Cu6InO8Cl (Fm-3m): theory against experiment

### Lattice constant a
| source | value | notes |
|---|---|---|
| expt. | 9.166 Å | powder |
| r²SCAN | 9.088 Å | calculated |